Computed values

| Crystal | Symmetry | System | Theory | Remark | Result |
|---|---|---|---|---|---|
| amorphous indium-zinc oxide (1:3 In:Zn) | - | O atom (bonded to 1 In and 3 Zn; 2.76 Å from the defect) at interstitial H (charge -1; as H on metal; nearest metals Zn at 1.6 Å, Zn at 1.8 Å, In at 2.2 Å, Zn at 2.6 Å and Zn at 3.4 Å) | DFT-r2SCAN | such values missed their lab check; a learned potential made the glass; usually not the lowest form at this charge; includes a lasting rearrangement of the glass | quadrupole coupling C_Q of ¹⁷O 1.37 MHz; field-gradient asymmetry η 0.53 |
| InGaZnO4 | P2/m | vacancy of Ga, Ga and Zn ordered in rows, charge -2, spin 1/2, about Cs symmetry | DFT-HSE06 | this charge is never the stable one; a lower, rearranged state exists; the state is in doubt | net spin on all the Ga atoms -0.01 electrons; net spin on all the In atoms 0.00 electrons; net spin on all the O atoms 0.99 electrons; net spin on all the Zn atoms 0.01 electrons |
| 4H-carborundum | - | silicon–carbon divacancy (v<sub>Si</sub>–v<sub>C</sub>), 4H polytype, charge +1, spin 3/2, on the hexagonal site of C and the hexagonal site of Si, about C3v symmetry, nucleus: Si with 3 C at 1.86 to 1.87 Å, 3.27 Å from the atom with the most spin, mean of 3 alike | PBEsol on HSE06 geometries | a state with opposed spins is lower; not HSE06's ground state; not a gapped ground state in this method; the isotropic part lacks core polarization | isotropic ²⁹Si hyperfine coupling a -2.21 MHz; axial ²⁹Si hyperfine coupling b (A∥ = a + 2b) -0.61 MHz |
| amorphous InGaZnO_x (In/Ga/Zn molar ratio 3/1/2) | - | O atom (bonded to 3 In and 1 Zn at 2.05 to 2.28 Å), defect-free, melt-quenched sample 6 | HSE06 on r2SCAN geometries | such values missed their lab check; a learned potential made the glass | quadrupole coupling C_Q of ¹⁷O 2.34 MHz |
| rutile titania | - | F dopant on an O site (F<sub>O</sub>), net charge 0, electron spin 1/2, roughly Cs local symmetry | r2SCAN on HSE06 geometries | - | net spin on all the F atoms 0.01 electrons; net spin on all the O atoms 0.01 electrons; net spin on all the Ti atoms 0.98 electrons |
| amorphous InGaZnO_x (In/Ga/Zn molar ratio 2/1/2) | - | O atom (neighbours Ga at 1.87 Å (which has 5 O), Zn at 1.97 Å (4 O), In at 2.23 Å (5 O), In at 2.31 Å (6 O); 2.96 Å from the defect) at an O vacancy (charge 0; the missing O was bonded to 2 In and 2 Zn; nearest metals Zn at 1.6 Å, Zn at 1.7 Å, In at 1.9 Å, In at 2.6 Å and Ga at 3.4 Å), 1 eV broadening, energies calibrated against the measured ZnO peak | LAK with a full core hole on r2SCAN geometries | such values missed their lab check; a learned potential made the glass | onset of the O K-edge absorption (where the cross-section reaches 0.25 Mb) 532.19 eV; centroid of the O K-edge absorption (over 528 to 548 eV) 538.52 eV; peak energy of the O K-edge absorption (1st of 2 peaks) 535.3 eV; peak energy of the O K-edge absorption (2nd of 2 peaks) 538.1 eV |
| gas-phase reaction MoBr4 + NH3 → MoBr3(NH2) + HBr | - | - | CCSD(T)//PBE0-D3(BJ) | not checked against measurements | reaction enthalpy at 298 K 52.0 kJ/mol |
| Hf(NEtMe)4 adsorbed on β-Si3N4(0001) with 6.0 F and 6.0 NH per nm² | - | not dissociated, surface concentration 0.67E14 cm-2 | HSE06-D3//r2SCAN+rVV10 | not checked against measurements | adsorption energy (negative if bound) -0.83 eV |
| layered hexagonal phase of Al<sub>0.75</sub>Sc<sub>0.25</sub>N with hafnium on 18.8% of the cation sites and a compensating cation-vacancy concentration of 6.25% of those sites, constrained to stay flat | - | fully relaxed Al<sub>24</sub>Sc<sub>12</sub>Hf<sub>9</sub>N<sub>48</sub> supercell, one special quasi-random structure | r2SCAN+rVV10 | not checked against measurements | energy relative to the wurtzite phase 21.7 meV per formula unit |
| gas-phase reaction BiH2(NEtMe) → BiH3 + MeN=CHMe | - | - | ωB97M(2)//PBE0-D3(BJ) | not checked against measurements | activation enthalpy at 298 K (one step) 250.1 kJ/mol |
| amorphous InGaZnO_x (In/Ga/Zn molar ratio 2/1/3) | - | Zn atom (bonded to 4 O; to 5 O without the defect; 2.34 Å from the defect) at interstitial H (charge +1; as a hydroxyl; nearest metals Zn at 2.3 Å, Zn at 2.3 Å, Zn at 2.7 Å, Zn at 2.7 Å and Ga at 2.8 Å) | HSE06 on r2SCAN geometries | such values missed their lab check; a learned potential made the glass | quadrupole coupling C_Q of ⁶⁷Zn 23.1 MHz |
| a-In<sub>2</sub>O<sub>3</sub> | - | In atom (with a share of the trapped electrons; neighbours O at 2.17, 2.25, 2.26 and 2.33 Å; nearest metal In at 3.12 Å; 1.92 Å from the defect) at an O vacancy (charge 0; the missing O was bonded to 3 In; nearest metals In at 1.9 Å, In at 2.4 Å, In at 3.1 Å, In at 3.7 Å and In at 3.8 Å) | HSE06 on r2SCAN geometries | such values missed their lab check, which had only other elements; a learned potential made the glass; the structure isn't a minimum in HSE06; it may ionize in a larger cell; includes a lasting rearrangement of the glass | quadrupole coupling C_Q of ¹¹⁵In 192 MHz; field-gradient asymmetry η 0.76 |
| Heusler Ni<sub>2</sub>VAl | - | - | DFT-PBEsol | not checked against measurements; the phonons aren't converged; the lattice has imaginary phonons at 295 K in one or more functionals | product ρλ of resistivity and mean free path (constant mean free path) 10.2 ×10⁻¹⁶ Ω m² |
| TiN (100), bare | - | reaction Mo(PhEt)2 → Mo(PhEt)* + PhEt* (Mo(PhEt)2 = bis(ethylbenzene)molybdenum) at a full inhibitor layer of butanal (bound by butanal → C4H7O* + ½ H2; 5.6 per nm²), A = 1.78 nm², P = 10 Pa | transition-state theory on optB88-vdW//r2SCAN+rVV10 | not checked against measurements; a structure isn't fully relaxed; a surface atom is drawn up, over an unknown barrier; from a constrained structure, not a true saddle; its electronic state is in doubt; the final products' energy is unknown; the inhibitors move aside, over an unknown barrier; with estimated vibrations | log10 of the net rate per site in s⁻¹, ignoring competing reactions (150 °C) -87.1; log10 of the net rate per site in s⁻¹, ignoring competing reactions (250 °C) -70.8; log10 of the net rate per site in s⁻¹, ignoring competing reactions (350 °C) -59.7 |
| SiO adsorbed on Ir(211) | - | - | optB88-vdW//rev-vdW-DF2 | the same calculation in rev-vdW-DF2 missed its lab check on binding energies | harmonic free energy of adsorption at 10 Pa (200 °C) -2.52 eV; harmonic free energy of adsorption at 10 Pa (300 °C) -2.26 eV; harmonic free energy of adsorption at 10 Pa (400 °C) -2.01 eV |
| tetragonal SrTiO<sub>3</sub>(001) (clean, TiO<sub>2</sub>-terminated) | - | etch step HCl(g) → Cl (on 1 Ti) + H (on 1 O) (HCl splitting its H-Cl bond, starting over Ti and O), cell area 1.21 nm² | RPBE//r2SCAN+rVV10 | not checked against measurements | reaction energy (from the separated reactants to the product) -1.30 eV |
| single Mo adatom at a close-packed step on Mo(110) with Bi in every other edge site | - | - | r2SCAN+rVV10 | the adatom is metastable, as it's lower once it enters or rearranges the surface; the slab's magnetism may be an artefact; the added element's arrangement is assumed | distance to the nearest Mo atom (at the step's foot) 2.37 Å; Bader charge (at the step's foot) -0.07 e; magnitude of its Hirshfeld spin moment (at the step's foot) 0.01 μB |
| HfO<sub>2</sub>/SiO<sub>2</sub>/Si<sub>0.5</sub>Ge<sub>0.5</sub>(001) (channel strained to Si) | - | model's 10 Si atoms bonded to two Ge and two Si in the Si0.5Ge0.5 in a stack | PBEsol on HSE06 geometries | atoms' shifts narrowly missed their lab check; one small model of the interface; the alloy is an ordered stand-in; the frozen core made Si's shifts 12% too large in test molecules | mean initial-state Si 2p binding-energy shift (relative to the mean line inside the Si0.5Ge0.5) -0.03 eV; lowest initial-state Si 2p binding-energy shift (relative to the mean line inside the Si0.5Ge0.5) -0.34 eV; highest initial-state Si 2p binding-energy shift (relative to the mean line inside the Si0.5Ge0.5) 0.13 eV |
| amorphous indium-zinc oxide (1:1 In:Zn) | - | In atom (neighbours O at 2.07, 2.11, 2.13, 2.16 and 2.39 Å; H at 2.43 Å; nearest metal Zn at 2.99 Å; 2.43 Å from the defect) at interstitial H (charge 0; as H on metal; nearest metals Zn at 1.7 Å, In at 2.1 Å, In at 2.4 Å, In at 3.0 Å and In at 3.3 Å) | HSE06 on r2SCAN geometries | a learned potential made the glass; the structure isn't a minimum in HSE06; this form is never the stable one in HSE06 | net s spin on the atom (in its PAW sphere) -0.003 electrons; net p spin on the atom (in its PAW sphere) -0.003 electrons; net d spin on the atom (in its PAW sphere) 0.002 electrons |
| (Mg, Si) co-doped layered hexagonal AlN with 16.7% Mg and 16.7% Si on the cation sites, layers held flat | - | fully relaxed Al<sub>32</sub>Mg<sub>8</sub>Si<sub>8</sub>N<sub>48</sub> supercell, one special quasi-random structure | DFT-r2SCAN | not checked against measurements | lattice constant a 3.306 Å; lattice constant c 4.149 Å |
| bare W(110) | - | reaction MoCp2H2 → MoH(C5H5)2* + H* (MoCp2H2 = bis(cyclopentadienyl)dihydridomolybdenum) at a full inhibitor layer of bis(dimethylamino)dimethylsilane (bound by SiMe2(NMe2)2 → SiC4H12N* + C2H6N*; 1.3 per nm²), less one molecule per cell,, 1.48 nm² cell | rev-vdW-DF2//r2SCAN+rVV10 | not checked against measurements | transition-state energy (relative to the separated reactants) -3.66 eV; activation barrier (from the adsorbed state) 0.41 eV; shift of the transition-state energy by the inhibitor (inhibited less uninhibited surface, each at its best site) 0.81 eV; reaction energy (from the separated reactants to the adsorbed products) -3.99 eV |
| Cl at a subsurface interstitial site of the Ni/Si-terminated NiSi(010) surface | - | axes b < a < c, 1.7 Cl atoms/nm², most stable site 2.15 to 4.3 Å deep | rev-vdW-DF2 | a host atom moved far off its site; metastable, as a structure with a displaced host atom lies over 1 eV lower | largest displacement of a host atom 1.46 Å; strain energy of the host lattice 3.92 eV |
| silicon (001) (clean, 2x1 reconstruction) | - | band of the rock of CH3 bonded to Si (mixed with the wag of SiH2 bonded to C and Si; 2 modes per cell) at the reacting site after the step SiH3CH3(g) → SiH2CH3* + H* (at the two atoms of one dimer (bare Si and bare Si)), simulation cell of 2.4 nm² | rev-vdW-DF2 | not checked against measurements; the product may have lower forms | infrared intensity (per cell, field normal to the surface) 100 km/mol |
| transition state of the gas-phase reaction Hf(CH3O)3Cp + HOSiH2OSiH2OH → Hf(OSiH2OSiH2OH)(CH3O)3 + CpH | - | singlet path, step 1 of 2; path: direct proton transfer from the second OH; second reactant: a molecular model of a pair of neighbouring silanols; surface modeled: silica | ωB97X-D3(BJ) | - | Hf-C distance (bond that the reaction breaks) 2.69 Å; Hf-C Mayer bond order (bond that the reaction breaks) 0.51; H-O distance (shorter bond that the reaction breaks) 0.97 Å; H-O Mayer bond order (shorter bond that the reaction breaks) 0.87; H-O distance (longer bond that the reaction breaks) 1.25 Å; H-O Mayer bond order (longer bond that the reaction breaks) 0.35 |
| hydroxylated monoclinic HfO<sub>2</sub>(-111) surface (2.3 terminal OH/nm², 2.3 bridging OH/nm²) | - | O atom (in C13H17HfO; bonded to C and Hf, and to Hf of the surface) of the adsorbed product of the step O-H* + Hf(MeCp)2Me(OMe) → O-Hf(MeCp)2(OMe)* + CH4, θ = 0.76 nm⁻² | r2SCAN+rVV10 | the product may have lower forms | bond length O-C 1.44 Å; bond length O-Hf 2.11 Å; bond length O-Hf (to the surface) 2.24 Å; height above the adsorbate-free surface's top heavy atom 0.6 Å |
| Ga-doped m-HfO<sub>2</sub> (P21/c), 18.8 cat% Ga, with 4.69% compensating O vacancies | - | fully relaxed Hf<sub>26</sub>Ga<sub>6</sub>O<sub>61</sub> supercell, one special quasi-random structure | DFT-PBEsol | not checked against measurements | energy relative to the polar Pca21 phase -78.3 meV per formula unit |
| clean (0001) surface of ruthenium in comparison with amorphous Al<sub>2</sub>O<sub>3</sub> bearing 7.2 OH per square nanometer | - | initial uptake of bis(ethylcyclopentadienyl)ruthenium after the inhibitor bis(dimethylamino)dimethylsilane (100 Pa; a full layer wherever it stays), under 10 Pa of precursor | transition-state theory on optB88-vdW//r2SCAN+rVV10 (no better than guessing on published processes) | r2SCAN+rVV10 missed its lab check on sticking probabilities; first steps on ideal surfaces, not a film's selectivity; one patch of a glass that a learned potential made; the slab has a lower form; this approach missed its lab check on selectivity; uptake on Ru(0001) is rough | log10 of the uptake rate on Ru(0001) over that on Al2O3 (150 °C) 30.4 |
| OH-terminated amorphous SiO<sub>2</sub> (4.1 OH nm⁻²) | - | reaction O-H* + EtI → O-C2H5* + HI (EtI = iodoethane), A = 1.45 nm², P = 10 Pa | transition-state theory on optB88-vdW//r2SCAN+rVV10 | r2SCAN+rVV10 missed its lab check on sticking probabilities; one patch of a glass that a learned potential made; the slab has a lower form | log10 of the net rate per site in s⁻¹, ignoring competing reactions (150 °C) -12.2; log10 of the net rate per site in s⁻¹, ignoring competing reactions (250 °C) -9.7; log10 of the net rate per site in s⁻¹, ignoring competing reactions (350 °C) -8.0; log10 of the net rate per site in s⁻¹, ignoring competing reactions (450 °C) -6.8 |
| gas-phase reaction MoCpH(CO)3 + NH3 → MoH(NH2)(CO)3 + CpH | - | - | transition-state theory on CCSD(T)//PBE0-D3(BJ) | not checked against measurements; the saddle lies below the separated products; the barrier from the reactants' complex may be much higher | log10 of the rate per molecule in s⁻¹ under 100 Pa of the co-reactant (200 °C) -21.3; log10 of the rate per molecule in s⁻¹ under 100 Pa of the co-reactant (300 °C) -17.2; log10 of the rate per molecule in s⁻¹ under 100 Pa of the co-reactant (400 °C) -14.3 |
| Al(CH<sub>3</sub>)<sub>3</sub>* → Al(CH<sub>3</sub>)<sub>2</sub>* + CH<sub>3</sub>* on Rh(111) | - | - | optB88-vdW//rev-vdW-DF2 | this method puts whole depositions too far uphill | reaction energy (each species adsorbed separately) -0.15 eV |
| gas-phase reaction P(OiPr)3 + H2O → P(OH)(OiPr)2 + iPrOH | - | - | CCSD(T)//PBE0-D3(BJ) | not checked against measurements | reaction enthalpy at 298 K 15.0 kJ/mol |
| reaction Ru(Me-amd)2(CO)2* → Ru(Me-amd)2(CO)* + CO* on Ru/Si-terminated CsCl-type RuSi(110) | - | Me-amd: N,N'-dimethylacetamidinate | r2SCAN+rVV10//rev-vdW-DF2 | this method puts whole depositions too far uphill | reaction energy (each species adsorbed separately) -3.04 eV |